Crystal  Symmetry  System  Functional  Surface energy of the most stable (100) termination in the Sb-rich limit [J/m2]
Zr5NiSb3  P63/mcm  face: (1 0 0), rich: Sb  PBEsol  1.25